First-principles data

When tetragonal BaMoO₄ is calculated with r2SCANh (remark: the highest polar mode's), the Γ-point TO mode frequency is 826 1/cm.
When rhombohedral Bi₂Te₃ in R3̄m, #166 is calculated with HSE06+D3 (remark: the highest polar mode's), the Γ-point TO mode frequency is 142 1/cm.
We ran DFT-HSE06 on SiP₂O₇ in Pa3̄, #205 (remark: the highest polar mode's) and found that its Γ-point TO mode frequency is 1230 1/cm.
When beta-Mg₂Si is calculated with DFT-PBEsol, the Γ-point TO mode frequency is 280 1/cm. In experiments on it, the zone-centre TO phonon is 267 cm⁻¹ (fluorite, infrared-active F1u mode).
When 3C-SiC in F-43m is calculated with rev-vdW-DF2, the Γ-point TO mode frequency is 779 1/cm. When it is measured, the zone-centre TO phonon is 796 cm⁻¹ (3C, bulk value).
We ran optB86b-vdW on cubic SrF₂ and found that its Γ-point TO mode frequency is 216 1/cm. When it is measured, the zone-centre TO phonon is 223 cm⁻¹.
We ran B3LYP on fluorite CeO₂ and found that its Γ-point TO mode frequency is 254 1/cm. Measurements on it find a zone-centre TO phonon of 274 cm⁻¹ (fluorite).
When sulvanite Cu3VS4 in P-43m is calculated with revPBE (remark: the highest polar mode's), the Γ-point TO mode frequency is 431 1/cm.